formula, case, theory, remark, barrier to hop into a neighbouring Ti vacancy [eV]
K on Ti's site in amorphous Ti38B25N37, mean over sites, PBEsol on r²SCAN geometries, not checked against measurements; a learned potential made the glass; only 1 site gave a value; sites were chosen for an easy hop of the host's atom, 0.15
Bi substituting for Ti in amorphous Ti47N33O20, avg. over sites, RPBE on r²SCAN geometries, not checked against measurements; a learned potential made the glass; other atoms move most in some hops; some hops don't start from their lowest state; only 2 sites gave a value; sites were chosen for an easy hop of the host's atom, 0.25